- O-precovered W(110) (θ = 0.5 ML, threefold hollows, 2×1 structure), reaction aniline → C6H6N* + H* (by C-H scission, with the H going to the surface's O), A = 1.13 nm² per cell: RPBE//r2SCAN+rVV10 (remark: not checked against measurements) ΔE, separated reactants → adsorbed products 1.10 eV
- a-SiO2 with a surface OH coverage of 4.1 per nm², reaction O-H* + Ru(dmbd)(CO)3 → O-Ru(CO)3(dmbd·H)* (Ru(dmbd)(CO)3 = tricarbonyl(2,3-dimethylbutadiene)ruthenium) at a full inhibitor layer of trimethoxy(propyl)silane (bound by Si(nPr)(OMe)3 + H* → SiC5H13O2* + CH4O; 2.8 per nm²), 1.45 nm² slab cell, gas phase at 10 Pa: transition-state theory on r2SCAN+rVV10 (remark: not checked against measurements; from a constrained structure, not a true saddle; one patch of a glass that a learned potential made; the slab has a lower form; with estimated vibrations) lg(A/s⁻¹) for the forward reaction of the adsorbed reactant, T = 250 °C 11.1, decadic logarithm of the rate coefficient in s⁻¹ for reaction out of the adsorbed state at 250 °C -39.5
- polar orthorhombic (Pca21) ZrO2 with La on 3.12% of the cation sites and Ta on 3.12% of the cation sites, stress-free, one quasi-random Zr30LaTaO64 cell, single domain, axis 1 the long one and 3 along the polarization as counted from fluorite: PBEsol (remark: not checked against measurements) stiffness coefficient C44 80 GPa, stiffness coefficient C55 80 GPa, stiffness coefficient C66 116 GPa
- free-standing monolayer arsenene (buckled honeycomb): r2SCAN+rVV10 with spin–orbit coupling calculated energy band gap 1.80 eV
- N on O's site in a stack of amorphous Al2O3 between TaN(001) electrodes, 2.1 Å from the electrode's outer plane at interface 1, at a site bonded to 2 Al + 1 Ta, 8.0×10¹³ per cm²: r2SCAN (remark: one site in one model; only its sign was checked against measurements) Δφbn (positive if EWF rises) 0.28 eV
- subsurface interstitial F under the Si-terminated Mo3Si(110) surface, 1.5 F atoms/nm², most stable site up to 2.15 Å deep: rev-vdW-DF2 maximal displacement magnitude among host atoms 0.71 angstrom, host strain energy E_strain 2.36 eV
- dication [Ru(NH2OH)(H2O)5]²⁺ in water, octahedral, singlet, ligand bound by 1 amine N, protonated at O on N; ligand, in any protonation state: hydroxylamine: ωB97M-V/SMD//B3LYP-D4 with no outer waters E_HOMO -8.407 eV, lowest virtual orbital energy εL (possibly a diffuse state) 0.385 eV, ΔE_solv (continuum model) -879.4 kJ mol⁻¹, μ about the COM 4.34 D
- elemental silicon-I, C-C pair (C_i–C_i), charge -1, C2h symmetry, local vibrational mode: the 3rd highest of 5: r2SCAN fractional contribution to the mode's kinetic energy from the defect carbon atom whose nearest silicon neighbour is closer 0.71, kinetic energy distribution (KED) fraction for one silicon atom 1.79 Å from the defect's carbon 0.18, kinetic energy distribution (KED) fraction for one silicon atom 1.81 Å from the defect's carbon 0.09, angle of the motion from a ⟨100⟩ direction (for the defect's C with the shorter distance to its nearest Si) 21 degrees
- a-InGaZnO (In:Ga:Zn = 1:3:2), O atom (bonded to 2 In and 1 Ga; 3.79 Å from the defect) at interstitial H (charge -1; as a hydroxyl; nearest metals Ga at 2.4 Å, Ga at 2.4 Å, In at 2.6 Å, In at 2.6 Å and Ga at 3.0 Å): LAK on r2SCAN geometries (remark: such values missed their lab check; a learned potential made the glass; it may ionize in a larger cell; metals trap two of the electrons, and in HSE06 such forms are almost never as stable as charge +1) oxygen-17 quadrupolar coupling C_Q 4.04 MHz
- NiAl in Pm-3m, free-standing 1.29 nm thick (100) film, 9 atomic layers, both faces Al-terminated, with 6.1 F atoms/nm² adsorbed in an ordered layer on the top face, 300 K, current along [011]: r2SCAN (remark: not checked against measurements) ballistic conductance per unit width for a Fermi level shift of -0.2 eV 16.2 G₀/nm, ballistic conductance per unit width for a Fermi level shift of -0.1 eV 15.8 G₀/nm, ballistic conductance per unit width for a Fermi level shift of +0.1 eV 15.9 G₀/nm, ballistic conductance per unit width for a Fermi level shift of +0.2 eV 14.6 G₀/nm
- isolated S⁰–Hg⁰ atom pair, putative electronic ground state: scalar-relativistic r2SCAN HOMO eigenvalue at an interatomic distance of 0.7 Å -2.82 eV, HOMO eigenvalue at an interatomic distance of 0.8 Å -5.60 eV, HOMO eigenvalue at an interatomic distance of 0.9 Å -7.32 eV, HOMO eigenvalue at an interatomic distance of 1 Å -6.95 eV, HOMO eigenvalue at an interatomic distance of 1.1 Å -6.61 eV, HOMO eigenvalue at an interatomic distance of 1.2 Å -6.40 eV
- tetragonal (P42/nmc) HfO2 with Ba on 3.12% of the cation sites and compensating vacancies on 1.56% of the O sites, clamped to the polar phase's (111) plane at 0% biaxial strain, in its own lowest orientation, one quasi-random Hf31BaO63 cell: HSE06 on r2SCAN+rVV10 geometries (remark: the same calculation in r2SCAN+rVV10 missed its lab check; the tetragonal cell is distorted, and is tetragonal only on average) energy referenced to the polar Pca21 film 46.7 meV per formula unit
- zinc-blende GaP in F-43m, interstitial Zn, in the growth that favours it most, with chemical potentials relative to the elements of 0 eV for Zn: r2SCAN with HSE06 band edges (remark: a lower state may be missing; the guest may have taken a host atom's site; not checked against measurements) defect formation energy at the valence band maximum (q = 0) 3.08 eV
- amorphous InGaZnO4 (cooled at 3 K/ps), In atom (bonded to 5 O at 2.08 to 2.21 Å), defect-free, quenched sample 7: r2SCAN with semicore states (remark: such values missed their lab check, which had only other elements; a learned potential made the glass) C_Q(¹¹⁵In) -151 MHz
- bixbyite diindium trioxide, F-F pair (F_O–F_i), ground-state configuration in each charge state: DD-r2SCAN (remark: the supercell may bias an open shell's anisotropy; not checked against measurements) lowest eigenvalue of the elastic dipole tensor in charge state +1, with the Fermi level at the VBM (positive for lattice expansion) 5.9 eV, middle principal elastic dipole moment at charge +1, Fermi level at VBM (sign convention: positive expands the crystal) 10.4 eV, largest principal elastic dipole component, q = +1, Fermi level referenced to and set at the VBM (positive sign for lattice dilation) 13.9 eV
- gas-phase ion-pair formation e⁻ + Ti(MeCp)Br3 → Ti(MeCp)Br2⁺ + Br⁻ + e⁻: B2GP-PLYP-D3(BJ)//ωB97X-D3(BJ) (remark: not checked against measurements) thermodynamic threshold energy at 0 K 7.31 eV
- substrate-free (001) film of beta-Ga2O3 (C2/m) made up of 6 cationic layers, indexed on a 12.2 × 3.0 × 5.8 Å cell, 2×1 cell, with 1 × (3 O replaced by 2 N) on each face per 37 Å² cell: r2SCAN+rVV10 (remark: not checked against measurements) mean bond distance from surface O to its 4 nearest-neighbor cations 2.05 angstrom, mean Bader charge of 4-coordinate oxygen at the surface -1.30 e
- amorphous Si3N4 with 4.3 NH2 and 4.3 NH per nm², reaction N-H* + Hf(NMe2)4 → N-Hf(NMe2)3* + HNMe2 (Hf(NMe2)4 = tetrakis(dimethylamido)hafnium) at a full inhibitor layer of HCOOH (bound by HCOOH + NH2* → CHO2* + NH3; 4.3 per nm²), 1.16 nm² cell: r2SCAN+rVV10 (remark: not checked against measurements; its edge-sharing tetrahedra may be unusually reactive; one patch of a glass that a learned potential made; the slab has a lower form) ΔE, separated reactants → adsorbed products -1.25 eV
- TiN(111), with a full layer of NH in the places of the next N versus methylated amorphous SiO2 (a model of SiOCH), with 2.8 Si-CH3 and 1.4 OH per nm², initial uptake of bis(ethylcyclopentadienyl)ruthenium with no inhibitor, P_prec = 10 Pa: transition-state theory on optB88-vdW//r2SCAN+rVV10 (no better than guessing on published processes) (remark: r2SCAN+rVV10 missed its lab check on sticking probabilities; first steps on ideal surfaces, not a film's selectivity; one patch of a glass that a learned potential made; the limits are for a further step that takes 1 s or no time; the slab may have a lower form; this approach missed its lab check on selectivity; uptake on NH-covered TiN may be too low; uptake on SiOCH may be too high) lower limit of log10 of the uptake rate on NH-covered TiN over that on SiOCH (150 °C) -11.1, upper limit of log10 of the uptake rate on NH-covered TiN over that on SiOCH (150 °C) -7.4
- clean Cu(111), reaction MoO2Cl2 → MoO2Cl* + Cl* at a full inhibitor layer of acetylacetone (enol) (bound by Hacac → C5H7O2* + ½ H2; 2.7 per nm²), less one molecule per cell,, A = 1.48 nm² per cell: rev-vdW-DF2//r2SCAN+rVV10 (remark: not checked against measurements; the inhibitors move aside, over an unknown barrier) ΔE, separated reactants → adsorbed products -1.71 eV
- a-InGaZnO (In:Ga:Zn = 3:2:1), Ga atom (bonded to 4 O at 1.82 to 2.01 Å), pristine structure from quench run 1: r2SCAN with semicore states (remark: such values missed their lab check; a learned potential made the glass; the sign means little, as η is near 1) ⁷¹Ga QCC (C_Q) -24.9 MHz
- BN in F-43m, interstitial F, charge +1: r2SCAN + T-matrix (remark: not checked against measurements; the defect's scattering is probably a little low; a weak resonance can come from the cell's size) phonon-scattering resonance frequency f_res 4.3 THz
- gas-phase ion-pair formation e⁻ + SnCl2(OMe2) → SnCl(OMe2)⁺ + Cl⁻ + e⁻: ωB97M-V//ωB97X-D3(BJ) (remark: not checked against measurements) thermodynamic threshold energy at 0 K 6.59 eV
- a-InGaZnO (In:Ga:Zn = 1:1:2), O atom (bonded to 2 In, 1 Ga and 1 Zn; 2.82 Å from the defect) at an O vacancy holding one H (charge +1; as H on metal; the missing O was bonded to 1 In, 1 Ga and 1 Zn; nearest metals Ga at 1.6 Å, In at 2.1 Å, Zn at 2.4 Å, Zn at 3.2 Å and Zn at 3.3 Å): r2SCAN (remark: such values missed their lab check; a learned potential made the glass) oxygen-17 quadrupolar coupling C_Q -2.03 MHz, η (EFG) 0.70